Calculated properties

Pd$_2$GdP$_2$ in I4/mmm; r²SCAN; density of states within about 0.4 eV of the Fermi level 0.285 states/eV per atom; spin polarisation near the Fermi level -3.78 %; largest spin moment on one atom 7.034 μB
ZnCuSe$_2$ in R3m, Ga$_\text{Cu}$, 1 out of 7; GGA-PBE; density of states within about 0.4 eV of the Fermi level 0.435 states/eV per atom
CSi7 in Amm2, neutral Si vacancy (site 2 of 5), 32-atom cell; r²SCAN; density of states within about 0.4 eV of the Fermi level 0.161 states/eV per atom
Si2CGe in P3m1; GGA-PBEsol; density of states within about 0.4 eV of the Fermi level 0.228 states/eV per atom
Si3C in C2/m; r²SCAN; density of states within about 0.4 eV of the Fermi level 0.103 states/eV per atom
MoB2 in P63/mmc, neutral B vacancy (site 2 of 3), 48-atom cell; LDA; density of states within about 0.4 eV of the Fermi level 0.300 states/eV per atom
ZnNiSb in F-43m, Au$_\text{Ni}$, 1 out of 8; GGA-PBEsol; density of states within about 0.4 eV of the Fermi level 0.339 states/eV per atom
AlBP$_2$ in C2/m, S$_\text{P}$ (next to 1 Al, 2 B and 1 P), 1 out of 24; rVV10; density of states within about 0.4 eV of the Fermi level 0.092 states/eV per atom
Ti$_2$Zr$_3$Si$_3$ in P6$_3$/mcm, W$_\text{Ti}$, 1 out of 8; r²SCAN; density of states within about 0.4 eV of the Fermi level 0.531 states/eV per atom
NbVCO in R3m; r²SCAN; density of states within about 0.4 eV of the Fermi level 0.448 states/eV per atom
Ni$_3$Co$_3$MoTa in Amm2, neutral Ta$_\text{Co}$ (site 1 of 2), calculated in a cell of 32 atoms; GGA-PBEsol; density of states within about 0.4 eV of the Fermi level 0.818 states/eV per atom
RuO$_2$ in P4$_2$/mnm; r²SCAN; density of states within about 0.4 eV of the Fermi level 0.567 states/eV per atom
rock salt LaAs; PW91; density of states within about 0.4 eV of the Fermi level 0.148 states/eV per atom
TaMoN2 in P63/mmc, O substituting for N, 25% O; r²SCAN; density of states within about 0.4 eV of the Fermi level 0.258 states/eV per atom
simple cubic Ge in Pm-3m; GGA-PBEsol; density of states within about 0.4 eV of the Fermi level 0.460 states/eV per atom
ZrCo$_2$Si$_2$ in I4/mmm, neutral v$_\text{Si}$, calculated in a cell of 25 atoms; GGA-PBEsol; density of states within about 0.4 eV of the Fermi level 0.726 states/eV per atom
D022 Al$_3$Ti, Zr$_\text{Ti}$, 1 out of 9; r²SCAN; density of states within about 0.4 eV of the Fermi level 0.403 states/eV per atom
AlNi$_2$Ti in Fm-3m, neutral v$_\text{Ni}$, calculated in a cell of 32 atoms; GGA-PBE; density of states within about 0.4 eV of the Fermi level 0.801 states/eV per atom
CoTiSi in P-62m, Ru$_\text{Co}$, dopant: Ru, 16.7%; GGA-PBEsol; density of states within about 0.4 eV of the Fermi level 0.677 states/eV per atom; spin polarisation near the Fermi level 0.58 %; largest spin moment on one atom 0.102 μB
Mn$_2$CsP$_2$ in I4/mmm, Ba$_\text{Cs}$, 1 out of 5; GGA-PBEsol; density of states within about 0.4 eV of the Fermi level 0.696 states/eV per atom; spin polarisation near the Fermi level -56.36 %; net spin moment of the cell 16.84 μB; largest spin moment on one atom 1.736 μB
Ta$_2$NbSi$_6$ in C222; WC; density of states within about 0.4 eV of the Fermi level 0.309 states/eV per atom
InSn in I-4m2; optB88-vdW; density of states within about 0.4 eV of the Fermi level 0.533 states/eV per atom
Si$_{11}$PC$_4$ in Imm2; GFN1-xTB (tight binding); density of states within about 0.4 eV of the Fermi level 0.189 states/eV per atom
MoVS$_2$Se$_2$ in P3m1, neutral Va$_\text{Mo}$, calculated in a cell of 24 atoms; PBE+D3(BJ); density of states within about 0.4 eV of the Fermi level 0.576 states/eV per atom; spin polarisation near the Fermi level -7.75 %; net spin moment of the cell 2.986 μB; largest spin moment on one atom 0.698 μB
ullmannite NiSbS, neutral v$_\text{S}$, calculated in a cell of 24 atoms; GGA-PBEsol; density of states within about 0.4 eV of the Fermi level 0.461 states/eV per atom
Pt; GGA-PBEsol (remark: doubtful); density of states within about 0.4 eV of the Fermi level 1.549 states/eV per atom
TaTi2NbO8 in Pmmm; optB86b-vdW; density of states within about 0.4 eV of the Fermi level 0.555 states/eV per atom; spin polarisation near the Fermi level 28.20 %; largest spin moment on one atom 0.386 μB
Ga$_2$Y in P6/mmm; GGA-PBE; density of states within about 0.4 eV of the Fermi level 0.448 states/eV per atom
NbCrS$_4$ in P-6m2, Co$_\text{Cr}$, 1 out of 4; LDA; density of states within about 0.4 eV of the Fermi level 0.624 states/eV per atom; largest spin moment on one atom 0.001 μB
ZrTa2C3 in Immm; r²SCAN; density of states within about 0.4 eV of the Fermi level 0.269 states/eV per atom
ReMo$_2$WSe$_8$ in Imm2; optB88-vdW; density of states within about 0.4 eV of the Fermi level 0.224 states/eV per atom
CrTiP in P-62m; GGA-PBEsol; density of states within about 0.4 eV of the Fermi level 0.575 states/eV per atom